First-principles data

Formula & Symmetry & Case & Functional & Result \\
\hline
strontium calcium oxide (Sr$_2$CaO$_3$) & No. 164 & - & HSE06 & theoretical minimum direct band gap 5.042 eV \\
Zr2ZnN & C2/m & - & LDA & near-Fermi-level density of states (DOS, window half-width ≈ 0.4 eV) 0.512 states/eV per atom \\
SrMg$_2$Sn$_2$ intermetallic & No. 139 & - & PBEsol & bulk elastic modulus 42 GPa \\
indium tin antimonide (InSnSb) & No. 156 & - & WC & near-Fermi-level density of states (DOS, window half-width ≈ 0.2 eV) 0.404 states/eV per atom; mean Fermi velocity ⟨v$_F$⟩ 8.425 10⁵ m/s \\
TaW3Mo4 & Pmmm & +0.75% biaxial strain in the (100) plane & r2SCAN & near-Fermi-level density of states (DOS, window half-width ≈ 0.2 eV) 0.498 states/eV per atom; average in-plane stress (tensile positive) 4.097 GPa \\
ScZr$_3$Sn$_2$ intermetallic & No. 115 & - & MACE-MPA-0 (machine-learned potential) & formation energy from the elements -0.46 eV/atom \\
RuNiCuAl2 & I4mm & +1.2% uniaxial strain along [110] & PBEsol & near-Fermi-level density of states (DOS, window half-width ≈ 0.2 eV) 0.450 states/eV per atom; ħω_p (directional average) 5.139 eV; direction-averaged ρλ 10.31 10⁻¹⁶ Ω m²; strain energy per atom 1.391 meV atom⁻¹; applied uniaxial stress (σ > 0 for tension) 2.961 GPa \\
NaLiZnSnSe4 & Pc & - & r2SCAN & crystallographic density D$_x$ 4.067 g cm⁻³; average nearest-neighbor distance 2.519 Å; cell length a 6.854 Å; b lattice parameter 7.220 Å; unit cell dimension c 11.10 Å; ∠(a, c) of the conventional cell 128.0 deg \\